Computed values

Within r2SCAN+rVV10, a randomly substituted solid solution of ZnGe0.375Sn0.625As2 (I-42d, tetragonal) is found to have a mean nearest neighbour distances (Sn–As) of 2.60 Å and a mean nearest neighbour distances (Ge–As) of 2.45 Å.
Zn at infinite dilution in AlCuY (P-62m, hexagonal) was studied in DFT (r2SCAN) (remark: it replaces Cu; with a chemical potential of -0.52 eV for the replaced atom), where its heat of solution from its element equals -0.71 eV.
The (20-1) facet of SnAg2SrSe2S2 (C2, monoclinic) (terminated by half a layer of Sr over S) was studied in r2SCAN+rVV10, where its surface energy equals 0.52 J/m2.
Li substituting for Cd in ordered Cd0.5Zn0.5Te (R3m, rhombohedral) (at the allowed chemical potentials that minimize its formation energy) was studied in r2SCAN+rVV10 with HSE06 band edges, where its formation energy with Fermi level in mid gap equals -0.01 eV.
Within r2SCAN with HSE06 band edges, N vacancy in Hf3O3N2 (Cmcm) (remark: further charges may be stable) is found to have an emission width at 300 K (electron capture at charge +2) of 0.54 eV.
The (01-12) facet of MgMnC2O6 (R-3, rhombohedral) (terminated by half a layer of C2O2 over 2 O, from the bulk band edges) was studied in r2SCAN+U, where its ionization energy equals 7.18 eV.
Within hybrid DFT (HSE06), interstitial H in Sc2CF2 (P-3m1, trigonal) (remark: further charges may be stable) is found to have a transition level above valence band (+1/-1) of 1.71 eV and a transition level below conduction band (+1/-1) of 0.14 eV.
Li on Zn's site in Zn2VN3 (Cmc21) (in equilibrium with the phases into which the crystal would decompose) was studied in r2SCAN with HSE06 band edges, where its formation energy with Fermi level in mid gap equals 1.09 eV.